First-principles data

PBEsol predicts that randomly placed Nb atoms on Ir sites in Ir (Fm-3m) (5.8 per 100 lattice sites) has a density of 21.7 g/cm³ and a volume change from the perfect crystal with as many sites (uncertain by 0.5 points or more) of 1.2 %.